Computed values

| Compound | Case | Method | Remark | Mean cation Bader charge in cation layer 1 (counted from the polarization's positive face) [e] | Mean cation Bader charge in cation layer 2 (counted from the polarization's positive face) [e] | Mean cation Bader charge in cation layer 3 (counted from the polarization's positive face) [e] | Mean cation Bader charge in cation layer 4 (counted from the polarization's positive face) [e] | Mean cation Bader charge in cation layer 5 (counted from the polarization's positive face) [e] | Mean cation Bader charge in cation layer 6 (counted from the polarization's positive face) [e] |
|---|---|---|---|---|---|---|---|---|---|
| freestanding (011)-oriented HfO2 thin film 8 cation layers thick, cut from the ferroelectric orthorhombic Pca2_1 phase | polar axis c, with 1 × (OH⁻ added on the positive face and H⁺ added on the negative face) per 37 Å² cell | r2SCAN+rVV10 | not checked against measurements | 2.61 | 2.64 | 2.66 | 2.66 | 2.66 | 2.66 |